According to hybrid DFT (HSE06), a neutral Ga-on-Fe antisite defect in iron indium gallium oxide FeInGaO4 (Imma) (28-atom supercell) has a density of states within about 0.4 eV of the Fermi energy of 0.044 states/eV per atom, a DOS spin polarization near EF of -4.03 %, a net spin magnetisation per cell of 12.05 Bohr magnetons and a maximum site-projected spin moment of 3.624 Bohr magnetons.
At the HSE12s level, an Au atom occupying a Pt lattice site in magnesium lanthanum platinum germanide MgLaPtGe2 (I-4m2) (1 out of 5) shows a density of states within about 0.4 eV of the Fermi energy of 0.184 states/eV per atom.
According to rMS-RPBEl, Ti4Ga2CN (P-3m1) has a density of states within about 0.4 eV of the Fermi energy of 0.387 states/eV per atom.
According to DFT (PBEsol), the yttrium manganese oxide YMn7O12 (Im-3) (remark: not the ground state) has a density of states within about 0.4 eV of the Fermi energy of 0.518 states/eV per atom, a DOS spin polarization near EF of -28.61 % and a maximum site-projected spin moment of 3.397 Bohr magnetons.
At the HSEsol level, a neutral Hf-on-Ta antisite defect in hafnium zirconium tantalum nitride HfZr2TaN4 (P-6m2) (32-atom supercell) shows a density of states within about 0.4 eV of the Fermi energy of 0.255 states/eV per atom.
According to DFT (r2SCAN), a neutral Ir-on-Ca antisite (15-fold site) in Ca3Ir2Si4 (C2/m) (27-atom cell) has a density of states within about 0.4 eV of the Fermi energy of 0.365 states/eV per atom.
According to r²SCAN+SOC, In substituting for Mg (14-fold site) in Ba4Mg3Ag (P4/mmm) (1 in 12) has a density of states within about 0.4 eV of the Fermi energy of 0.892 states/eV per atom.
At the hybrid DFT (HSE06) level, Al substituting for Cr in Cr3Ge (Pm-3n) (1 in 24) shows a density of states within about 0.4 eV of the Fermi energy of 0.490 states/eV per atom.